We ran r2SCAN+U on KCe(CO3)2 (C2/c) and found that its total magnetic moment per atom is 0.10 μ_B/atom. When lanthanum titanium selenide (LaTi4Se8) (R-3m) is calculated with r²SCAN, the total magnetic moment per atom is 0.00 μ_B/atom. When Sm(HCO2)3 (samarium triformate) (R3m) is calculated with r²SCAN, the electron eff. mass (ab plane) is 1.2 mₑ and the effective mass of electrons along the crystallographic c axis is 1.6 mₑ. When ordered Ta0.25Nb0.75Se2 (Pm) is calculated with r2SCAN+rVV10, the main component Vzz of the EFG tensor at Ta is -18.8 ×10²¹ V/m², the Ta-site field-gradient asymmetry parameter is 0.11, the size of the Ta NMR quadrupolar coupling CQ is 1442 MHz and the highest NQR transition frequency for Ta is 309 MHz. We ran r²SCAN on sodium copper thorium sulfide (NaCuThS3) (Cmcm) and found that its electron DOS mass mde is 1.3 mₑ, its conduction band effective density of states Nc at 300 K is 3.6e+19 per cm³, its energy difference between the first and second conduction bands is 0.08 eV, its effective mass (holes) is 2.2 mₑ, its hole DOS effective mass is 5.2 mₑ and its effective density of states at the valence band edge at 300 K is 3e+20 per cm³. When thallium scandium fluoride (Tl2ScF5) (C2/c) is calculated with r²SCAN, the average Bader charge of Tl is 0.88 e, the average Bader charge of Sc is 2.24 e and the average Bader charge of F is -0.80 e. We ran r2SCAN+rVV10 on barium palladium platinum bromide (Ba4PdPtBr2) (P2/m) and found that its first-neighbor distance r(Ba–Pt) is 3.12 Å, its first-neighbor distance r(Ba–Pd) is 3.15 Å and its first-neighbor distance r(Ba–Br) is 3.47 Å. We ran r²SCAN on Co2RhTe6 (C2/m) and found that its ε2^inter(0.5 eV) is 22, its ε2^inter(0.75 eV) is 23, its ε2^inter(1 eV) is 23, its ε2^inter(1.25 eV) is 20, its ε2^inter(1.5 eV) is 25 and its ε2^inter(2 eV) is 26.